HISS run on monoclinic ZrO2 (P21/c), Au on Zr's site, net spin 1 μB at charge 0 and 0 μB at charge -1 (remark: one charge is never the lowest (negative U); such values missed their lab check) finished: relaxation energy (charge 0, from the geometry of charge -1) = 1.48 eV, Huang Rhys factor (charge 0, from the geometry of charge -1) = 37, effective phonon energy (charge 0, along the 0/-1 configuration coordinate) = 35 meV, relaxation energy (charge -1, from the geometry of charge 0) = 1.56 eV, Huang Rhys factor (charge -1, from the geometry of charge 0) = 37, effective phonon energy (charge -1, along the 0/-1 configuration coordinate) = 38 meV
HSE06 run on α-quartz SiO2 (P3221), C on Si's site next to a vacancy of O, net spin 0 μB at charge 0 and 1 μB at charge -1, in a metastable form at charge -1 (remark: from an extrapolated curve; such values missed their lab check) finished: relaxation energy (charge -1, from the geometry of charge 0) = 1.95 eV, Huang Rhys factor (charge -1, from the geometry of charge 0) = 66